First-principles data

| Compound | System | Method | Remark | min E_seg vs. substitutional solute in bulk Rh (E_seg < 0: segregation favored) [eV] |
|---|---|---|---|---|
| S solute at the Σ3 (112)[1-10] STGB in fcc Rh | A = 0.71 nm² per solute | RPBE | the same calculation in r2SCAN missed its lab check | -1.16 |